| crystal | space group | system | theory | remark | density of states within about 0.2 eV of the Fermi level [states/eV per atom] |
|---|---|---|---|---|---|
| WTiSe2Te2 | P-6m2 | under biaxial strain of +1% in the (0001) plane | PBE+rVV10L | doubtful: the average over energy may be far from the value at the Fermi level itself, and can even change the other way | 0.510 |